DFT results

DFT-r2SCAN gives F at a vacancy trap on the Ti sublattice of tetragonal Ti2CN [I41/amd] (F adjacent to 5 Ti and 1 C, with off-site displacement of host C) a lowest of the three local vibrational mode energies of F (host atoms fixed) of 32 meV, a second-lowest of the three local vibrational mode energies of F (host atoms fixed) of 34 meV and a ħω_max of the three F modes (fixed host) of 36 meV.